Calculated properties

Compound & System & Method & Remark & Result \\
\hline
gaseous SF5Br & name: bromopentafluorosulfur & CCSD(T)//ωB97X-D3(BJ) & - & adiabatic ionization energy 11.09 eV \\
gaseous NbF4(NHtBu) & name: (tert-butylamido)tetrafluoroniobium & r2SCAN-D4//ωB97X-D3(BJ) & not checked against measurements; the ion is at best metastable & adiabatic ionization energy 8.77 eV \\
gaseous Se(NHMe)(NEtMe) & name: (ethylmethylamido)(methylamido)selenium & ωB97M-V//ωB97X-D3(BJ) & not checked against measurements; the ion is at best metastable & adiabatic ionization energy 7.22 eV; adiabatic electron affinity (the anion is in loosely held pieces) -0.13 eV; anion vertical detachment energy (the anion is in loosely held pieces) 2.15 eV \\
gaseous NbF4(NEtMe) & name: (ethylmethylamido)tetrafluoroniobium & ωB97M-V//ωB97X-D3(BJ) & not checked against measurements; the ion is at best metastable & adiabatic ionization energy 8.73 eV \\
gaseous NbHEt2 & name: diethylhydridoniobium & ωB97M-V//ωB97X-D3(BJ) & not checked against measurements & adiabatic ionization energy 6.25 eV \\
gaseous Cr(CO)4(NCMe) & name: (acetonitrile)tetracarbonylchromium & B2GP-PLYP-D3(BJ)//ωB97X-D3(BJ) & not checked against measurements; the double hybrid and the other functionals disagree; a ground state's spin is unsure; spin-contaminated; this method's vertical and adiabatic electronic energies are in an impossible order, so at least one is poor & adiabatic ionization energy 8.17 eV \\
gaseous BMe2(CH2SiMe3) & name: dimethyl(trimethylsilylmethyl)borane & r2SCAN-D4//ωB97X-D3(BJ) & - & adiabatic ionization energy 8.59 eV \\
gaseous V(NtBu)I3 & name: (tert-butylimido)triiodovanadium & ωB97M-V//ωB97X-D3(BJ) & not checked against measurements & adiabatic ionization energy 8.80 eV \\
gaseous TeCl(NiPr2) & name: chloro(diisopropylamido)tellurium & ωB97M-V//ωB97X-D3(BJ) & not checked against measurements; the ion is at best metastable & adiabatic ionization energy 7.61 eV \\
gaseous TaCl4(NiPr2) & name: tetrachloro(diisopropylamido)tantalum & r2SCAN-D4//ωB97X-D3(BJ) & not checked against measurements; the ion is at best metastable & adiabatic ionization energy 7.97 eV \\
gaseous In(NHtBu)2 & name: bis(tert-butylamido)indium & ωB97M-V//ωB97X-D3(BJ) & not checked against measurements & adiabatic ionization energy 5.93 eV \\
gaseous TeCl(NMe2) & name: chloro(dimethylamido)tellurium & r2SCAN-D4//ωB97X-D3(BJ) & not checked against measurements; the ion is at best metastable & adiabatic ionization energy 7.63 eV \\
gaseous Ti(NMe2)2(SMe) & name: bis(dimethylamido)(methanethiolato)titanium & ωB97M-V//ωB97X-D3(BJ) & not checked against measurements & adiabatic ionization energy (the cation is rearranged) 6.21 eV \\
gaseous CoCp(C2Me2)(CO) & name: (2-butyne)(carbonyl)(cyclopentadienyl)cobalt & B2GP-PLYP-D3(BJ)//ωB97X-D3(BJ) & not checked against measurements; the double hybrid and the other functionals disagree; spin-contaminated & adiabatic ionization energy 7.44 eV; adiabatic electron affinity (the anion is rearranged) -0.63 eV \\